Calculations on H2_ad → 2 H_ad on Mo(321) with a preadsorbed I layer of 6.3 atoms nm⁻² (surface cell area 1.11 nm²) with optB88-vdW//rev-vdW-DF2 (remark: the same calculation in rev-vdW-DF2 missed its lab check on clean surfaces' barriers; getting through the layer probably has a higher barrier; the saddle is mainly another motion than the bond's breaking) yield an E_TS − E(separately adsorbed products) of 1.18 eV and a transition-state energy referenced to the vapour-phase reactant of 0.07 eV.

Calculations on an N atom (in C4H12NSi; bonded to 2 C and Si) of the adsorbed product of the step O-H* + SiH2(NEt2)2 → O-SiH2(NEt2)* + HNEt2 on OH-terminated anatase TiO2(001) (4.7 terminal OH nm⁻²) (adsorbate coverage of 0.78 per nm²) with HSE06 ΔSCF on r2SCAN+rVV10 geometries (remark: its lab check passed, but had no case like this; the real surface's full reconstruction is left out; the product may have lower forms) yield a binding energy E_b of the nitrogen 1s level with respect to the vacuum level of the surface without adsorbates (calibrated to one measured line) of 403.40 eV.

With r²SCAN, we obtain for single-layer CuInP2Se6 with the CuInP2S6 structure (biaxial strain: -4%, polarization reversal: uniform, lattice: fixed) (remark: not checked against measurements) a polarization reversal barrier of 23.45 meV per 10-atom cell.

With HSE, we obtain for Ca on Al's site next to Li on Al's site in wurtzite AlN (space group P63mc) (charge 0, spin 1/2, about C1 symmetry, nucleus: N with 4 Al at 1.86 to 1.90 Å, 2.84 Å from the atom with the most spin) a ¹⁴N isotropic hyperfine coupling constant of 5.06 MHz, a ¹⁴N dipolar HFCC A_dip (A∥ = A_iso + 2A_dip) of 1.40 MHz, a ¹⁴N NQCC of 0.20 MHz, an asymmetry parameter η of 0.47, a local spin population from Voronoi analysis of 0.025 electrons and a s-orbital spin population in the atom's PAW sphere of 0.002 electrons.

With ωB97X-D3(BJ), we obtain for the gas-phase protonolysis TS for SiH3N(CH3)2 + CH3SH → SiH3SCH3 + HN(CH3)2 (via the spin-singlet route) a magnitude of ν_imag of 558 cm-1 and a sum of Hirshfeld charges on the atoms of the first reactant of 0.28 e.

Calculations on Zn at the Ir(111)/TaN(0001) coincidence interface with Ta-terminated WC-type TaN (1 solute per 1.02 nm², 16:13 surface unit cell match, twist angle 13.9°, TaN strain 2.7% and 2.7%) with r²SCAN (remark: this method missed its lab check; an idealized interface, with no sites tried inside the TaN; the host has moments that may be an artifact; the conductor would break within itself first) yield a Rice-Wang change in work of separation per solute atom, solute on the TaN fracture surface (negative if embrittling) of -0.29 eV and an areal change in work of separation caused by the solute (negative if embrittling), solute on the TaN fracture surface of -0.05 J/m².

With HSE06 on r2SCAN geometries, we obtain for a Ga atom (neighbours O at 1.87, 1.87 and 1.95 Å; H at 1.57 Å; nearest metal Ga at 3.01 Å; 1.57 Å from the defect) at an O vacancy holding two H (charge +2; as one H on metal and a hydroxyl; the missing O was bonded to 2 Ga and 1 Zn; nearest metals Ga at 1.8 Å, Ga at 2.1 Å, Zn at 2.5 Å, Ga at 2.9 Å and Ga at 3.1 Å) in non-crystalline Ga-Zn oxide of metal composition Ga:Zn = 5:1 (remark: such values missed their lab check; a learned potential made the glass) a C_Q(⁷¹Ga) of -21.6 MHz and an electric field gradient asymmetry parameter of 0.71.

Calculations on V-doped 4H-SiC (P6₃mc, 1.3×10²¹ cm⁻³, 2.78% of C sites substituted) (neutral charge state, periodic dopant images, hexagonal site coordinated by 4 Si, cell held at the pristine r2SCAN lattice, point symmetry m (Cs), SOC neglected) with LAK on r2SCAN geometries (remark: not checked against measurements; another form is close in energy, and other methods may prefer it) yield a computed mean energy of the second-lowest minority-spin V d level in the gap (above the valence band edge) of 1.93 eV, a computed bottom of the second-lowest minority-spin V d level in the gap (above the valence band edge) of 1.86 eV, a computed top of the second-lowest minority-spin V d level in the gap (above the valence band edge) of 1.99 eV, a filling of the second-lowest minority-spin V d level in the gap of 100 % and a share on V of the second-lowest minority-spin V d level in the gap of 59 %.